Calculations on ordered Ba0.75Sr0.25Se0.75Te0.25 (Pmmm) with MACE-MPA-0 (machine-learned potential) yield a transverse speed of sound in a polycrystal of 2.187 km/s and an elastic Debye temperature of 216.1 K. Calculations on the (001) surface of CaTiF6 (Fm-3m) (16.5 Å film) with HISS yield a calculated band gap of 7.97 eV. Calculations on ordered Ga0.75Al0.25As0.75Sb0.25 (R3m) with HSE06 hybrid DFT yield a calculated band gap of 0.79 eV. Calculations on the NbRu4Y3 (110) surface (P4/mmm) (9.3 Å film) with HSE06 hybrid DFT (remark: doubtful: it includes the strain energy of another functional's geometry) yield a surface energy of 1.84 J/m2. With r2SCAN meta-GGA, we obtain for manganese on the tantalum site (Mn_Ta) (site 3 of 4) in C3Ta4V2 (P3m1) (1 in 16) a lattice constant a of 3.038 Å, a lattice constant c of 14.34 Å, a mean distance from the doped site to its 3 nearest neighbours of 2.098 Å and a change in volume per atom of -1.009 %. Calculations on Te substituting for Br in Tl2O2ClBr (Pmm2) (1 in 4) with r2SCAN+D4 yield a net spin moment of the cell of 1 μB and a largest spin moment on one atom of 0.627 μB. Calculations on a (001)-oriented slab of Co2Mn3 (about 9 Å thick ({11-21} on the underlying hexagonal axes), with Ir for the outermost Co) with DFT (PBEsol) (remark: doubtful) yield a net moment of 0.77 μB/atom. Calculations on Cs2F6NaTl (Fm-3m) with HSE06 hybrid DFT yield a calculated widest gap near the Fermi level of 5.668 eV and a calculated gap between filled and empty levels of 5.668 eV. With HSE06 hybrid DFT, we obtain for a neutral Cu-on-Au antisite in AuCu3 (P63/mmc) (24-atom cell, Au-rich) (remark: doubtful: it includes the strain energy of another functional's geometry) a defect formation energy of 0.33 eV. With r2SCAN+D3(BJ)-ATM, we obtain for platinum on the gold site (Pt_Au) in Heusler Au2InZr (Fm-3m) (1 in 16) a density of states within about 0.4 eV of the Fermi level of 0.295 states/eV per atom. With HSE06 hybrid DFT, we obtain for PdTa3 (Cmmm) a density of states within about 0.2 eV of the Fermi level of 0.775 states/eV per atom and a mean Fermi velocity of 4.776 10⁵ m/s. Calculations on the GeHfPt (001) surface (Pnma) (7.6 Å film) with HISS+SOC yield a calculated band gap of 0.00 eV. With HSE06 hybrid DFT, we obtain for a neutral iodine vacancy (V_I) in Cl4Cs2I2Nb (I4/mmm) (36-atom cell) a density of states within about 0.4 eV of the Fermi level of 0.347 states/eV per atom. With DFT (PBEsol), we obtain for Zr substituting for Hf (next to 9 Au and 1 Pd) in Hf2PdAu3 (P4mm) (1 in 8) a density of states within about 0.4 eV of the Fermi level of 0.332 states/eV per atom. With revTPSS, we obtain for BaCaO3Pd (C2/c) (remark: doubtful: the gap is so narrow that the bands may be inverted) a hole mass (harmonic mean over directions) of 1.964 m_e. With HSE06 hybrid DFT, we obtain for a (11-20)-oriented slab of GeRhTi (about 9 Å thick (on the ordered crystal's own axes), with Cu for the outermost Rh) a density of states within about 0.2 eV of the Fermi level of 0.451 states/eV per atom. Calculations on Mg substituting for Tl in ScTlIn2Cl6 (R3) (1 in 4) with HSE06 hybrid DFT yield a calculated widest gap near the Fermi level of 1.966 eV, a calculated gap between filled and empty levels of 1.569 eV, a net spin moment of the cell of 1 μB and a largest spin moment on one atom of 0.242 μB. Calculations on IrCu2Al3 (P4/mmm) with r2SCAN-L yield a density of states within about 0.4 eV of the Fermi level of 0.317 states/eV per atom. With HSE06 hybrid DFT, we obtain for the Ga3RhY2 (10-10) surface (P63/mmc) (9.4 Å film) a calculated band gap of 0.00 eV. Calculations on the (0001) surface of Au (R-3m) (7.1 Å film) with rev-vdW-DF2 (remark: doubtful) yield a work function of 5.54 eV. When Au (Fm-3m) is measured, the work function is 5.1 eV (photoelectric). With HISS, we obtain for As substituting for Nb in Nb3Te (Pm-3n) (2.08% As) (remark: doubtful: the cell isn't fully relaxed) a density of states within about 0.4 eV of the Fermi level of 0.409 states/eV per atom. Calculations on a neutral selenium-on-tellurium antisite defect (Se_Te) (site 3 of 3) in Hf2Se3TaTe3 (P3m1) (36-atom cell) with r2SCAN+D3(BJ) yield a mean outward shift of the defect site's first shell of neighbours of -0.048 Å and a largest shift of a host atom of 0.049 Å. Calculations on Co substituting for Rh in V2WRh (P4/mmm) (1 in 8) with r2SCAN meta-GGA yield a density of states within about 0.4 eV of the Fermi level of 0.937 states/eV per atom, a spin polarisation near the Fermi level of 22.29 %, a net spin moment of the cell of 6.183 μB and a largest spin moment on one atom of 1.660 μB. Calculations on ordered ZrRhIn0.75Ga0.25 (Imm2) with DFT-LDA (remark: doubtful: it includes the strain energy of another functional's geometry) yield an energy of formation of -0.54 eV/atom.